Task: estimate the HSE06 hybrid DFT result for the Sb_Si–Nᵢ complex in Si (charge +1, spin 1/2, about Cs symmetry, nucleus: Si with 4 Si at 2.33 to 2.36 Å, 3.72 Å from the atom with the most spin, mean of 2 alike) (remark: sensitive to the k-mesh).
Answer: net spin on the atom (in its Voronoi cell) 0.031 electrons, net s spin on the atom (in its PAW sphere) 0.003 electrons, net p spin on the atom (in its PAW sphere) 0.010 electrons and net d spin on the atom (in its PAW sphere) 0.001 electrons